Simulation summary

Cu2Ga4S6IBr [P1]; r2SCAN; energy of mixing from CuGa2S3Br and CuGa2S3I in the Cm structure: -0.572 meV/atom